[r2SCAN+rVV10] MoB(001) on a Pr(0001) substrate: interfacial work of separation = 3.31 J/m^2, shortest film–substrate distance = 2.54 Å, work function difference (film minus the substrate) = 1.34 eV
[r2SCAN+rVV10] SrMg2Sb2(10-11) on a hexagonal Si3N4(10-10) substrate: interfacial work of separation = 1.63 J/m^2, shortest film–substrate distance = 2.01 Å, interface dipole Δ = -1.18 eV
[r2SCAN+rVV10] I4/mcm CuAl2(110) on Pnna BiNbO4(010) (remark: this method failed a lab check: work of separation): interfacial work of separation = 1.85 J/m^2
[r2SCAN+rVV10] I-42d AgInS2(101) on Pna21 ZnCl2(010): interfacial work of separation = 0.66 J/m^2, shortest film–substrate distance = 2.23 Å, interface dipole Δ = -0.33 eV